GGA-PBEsol run on Ni3Si in Pm-3m, L12 structure, in shear on (111) along [11-2], other stresses relaxed (remark: not checked against measurements; in r2SCAN an instability sets in before the peak) finished: shear strain (engineering) at peak stress = 15.8 %
RPBE run on BAs in F-43m, No. 216, in shear on (111) along [1-10], other stresses relaxed (remark: not checked against measurements) finished: shear strain (engineering) at peak stress = 28 %
RPBE run on RuSi in Pm-3m, No. 221, in shear on (123) along [-1-11], other stresses relaxed (remark: not checked against measurements; in r2SCAN an instability sets in before the peak) finished: shear strain (engineering) at peak stress = 21 %